Calculated properties

According to DFT-r2SCAN, an O atom (bonded to 1 In, 1 Ga and 1 Zn; 2.71 Å from the defect) at interstitial H (charge +1; as a hydroxyl; nearest metals Zn at 2.4 Å, Zn at 2.5 Å, Ga at 2.6 Å, In at 2.8 Å and Zn at 2.8 Å) in amorphous phase of InGaZnO4 (270 K/ps quench) (remark: not checked against measurements; a learned potential made the glass; includes a lasting rearrangement of the glass; without the cell's charged background, about 0.2 eV higher per unit of positive charge; with the core hole its sign may differ) has an initial-state O 1s binding-energy shift (relative to its element's mean in the defect-free film) of 0.07 eV and an initial-state O 1s binding-energy shift (relative to the same atom without the defect) of 0.16 eV.